Task: estimate the r2SCAN on r2SCAN+rVV10 geometries result for a surface Ru atom (bonded to 9 Ru, and to N of the adsorbate; 0.1 Å above the adsorbate-free surface's top heavy atom) beside intact adsorbed Hf(NEtMe)4 on bare Ru(0001) (coverage 0.63 per nm²).
Answer: Bader atomic charge q(Ru) in the electronic ground state 0.00 e and final-state Bader charge of Ru, including the core-hole charge -0.26 e

Q: What does rev-vdW-DF2 give for one Ru atom on a perfect, vacancy-free 1H-TaS2 ML sheet (freestanding) (in the ground-state configuration)?
A: The Bader charge of Ru is 0.00 e, the atomic moment of ruthenium by Hirshfeld analysis is 0.00 μ_B and the total magnetic moment is 0 μ_B.

Task: estimate the r2SCAN result for an interstitial Ru atom in amorphous hydrogenated silicon nitride, a-SiN:H, containing 20 at.% H (charge state q = -1, lowest-energy site per supercell, averaged over supercells) (remark: the glass is a bond-switching model).
Answer: Bader charge of Ru -0.23 e and total magnetic moment 1 μ_B

Q: What does r2SCAN give for W-site Ru in amorphous W36Si14N50 (unweighted average over sites) (remark: a learned potential made the glass)?
A: The Bader charge of Ru is 0.06 e, the QTAIM atomic volume of Ru is 16.1 Å3, the magnetic moment of Ru is 0.0 μ_B and the shortest interatomic distance from Ru is 2.10 angstrom.

Task: estimate the r2SCAN result for interstitial Ru (Ru_i) diffusion in Mo2N (#141).
Answer: q_Bader(Ru) at the transition state -0.32 e, magnetic moment of Ru at the transition state 0.0 μ_B, transition-state relaxation volume 20.4 Å3, shortest Ru-N interatomic distance at the saddle point 2.17 angstrom and shortest Ru-Mo interatomic distance at the saddle point 2.22 angstrom

Task: estimate the r2SCAN on r2SCAN+rVV10 geometries result for a Ru atom (in O3Ru; bonded to 3 O, and to Pt of the surface) of the adsorbed product of the step RuO4 → RuO3* + O* on bare (111)-oriented platinum surface (0.94 nm⁻² coverage) (remark: the program warned about the relaxation's electronic state; the product may have lower forms).
Answer: Bader atomic charge q(Ru) in the electronic ground state 1.56 e, final-state Bader charge of Ru, including the core-hole charge 1.11 e and gain in QTAIM electron population of the adsorbate due to the core hole (exaggerates the charge transfer) 1.16

Task: estimate the r2SCAN+rVV10 result for one Ru atom on free-standing single-layer h-BN with an SW (55-77) defect (relaxed adsorption geometry, approach from above) (remark: the atom heals the defect).
Answer: Bader charge of Ru 0.23 e, atomic moment of ruthenium by Hirshfeld analysis 1.85 μ_B, total magnetic moment 2 μ_B, shortest Ru–B interatomic distance 2.29 angstrom and shortest Ru–N interatomic distance 2.36 angstrom

Q: What does r2SCAN give for Ru at an interstitial site (Ru_i) in WN (#221)?
A: The Bader charge on Ru is 0.93 e, the local magnetic moment on Ru is 0.0 μ_B, the relaxation volume is 8.6 Å3 and the d_min(Ru-N) is 2.09 angstrom.